Compound  Symmetry  System  Functional  Theoretical widest band gap in the vicinity of the Fermi level [eV]  Theoretical ε(lowest unoccupied) − ε(highest occupied) [eV]
PbSnSSe  P21/m, #11  S_Pb⁰ defect, calculated in a cell of 32 atoms  B3PW91  0.723  0.476